Computed values

## gaseous PO2(OH), name: hydroxodioxophosphorus
G0W0@ωB97X-D3(BJ)//ωB97X-D3(BJ) results
binding energy of occupied level 7 counted down from the HOMO, degenerate levels counted once: 16.6 eV
binding energy of occupied level 8 counted down from the HOMO, degenerate levels counted once: 17.8 eV